[LDA] NaO (Immm), (010) surface, 9.7 Å film (remark: doubtful: it includes the strain energy of another functional's geometry): γ_surf = 0.58 J/m²
[r²SCAN+D3(BJ)-ATM] MgCd4Zn3S8 (Cm, #8), neutral S vacancy (site 8 of 8), relative to the pure elements, supercell of 32 atoms: formation energy E_f = 3.31 eV
[EAM (force field)] Ta5Pt (C2/m, #12), (100)-oriented surface, d_slab = 19.3 Å: γ_surf = 2.54 J/m²
[HSE06] Ti4Mo (P21/m), (010) surface, 8.7 Å film: electronic density of states near the Fermi level (within about 0.2 eV) = 0.792 states/eV per atom
[HSE06] In6GaAs2Sb5 (R3m, #160): calculated gap between the highest occupied and lowest unoccupied levels = 0.000 eV
[HSE06] chalcopyrite AgGaS2 (I-42d), Cr substituting for Ag, 1 in 8 (remark: doubtful: it includes the strain energy of another functional's geometry): energy of substitution = -0.24 eV
[HSE06] Cs3RbTe2 (P-4m2, #115), Te-site Br, 1/8 substitution: calculated widest DOS gap near the Fermi level EF = 1.971 eV, total spin magnetic moment of the cell = 1 μB, highest spin moment of any atom = 0.006 μB
[HSE06] Ba4Mo2SO7 (C2/m, #12) (remark: doubtful: it includes the strain energy of another functional's geometry): ΔE_mix vs. I4/mmm Ba2MoO4 and I4/mmm Ba2MoS4 = 125.3 meV per atom